Calculated properties

[LAK on r2SCAN geometries] amorphous InGaZnO4 of low density (5.24 g/cm³), In atom (bonded to 6 O; 3.98 Å from the defect) at an O vacancy (charge +2; the missing O was bonded to 1 Ga and 2 Zn; nearest metals Zn at 1.9 Å, Zn at 2.0 Å, Ga at 2.2 Å, Zn at 3.3 Å and Ga at 3.5 Å) (remark: such values missed their lab check, which had only other elements; a learned potential made the glass): indium-115 quadrupolar coupling C_Q = 191 MHz
[rev-vdW-DF2//r2SCAN+rVV10] SiOCH model surface of methylated a-SiO2 (2.8 Si-CH3/nm², 1.4 OH/nm²), reaction O-H* + SiCl4 → O-SiCl3* + HCl, 1.45 nm² cell (remark: not checked against measurements; one patch of a glass that a learned potential made; the slab may have a lower form): reaction energy with the products still adsorbed, referenced to the separated reactants = -0.69 eV, net reaction energy with reactants and products at infinite separation = -0.46 eV, E_des of the gaseous product = 0.23 eV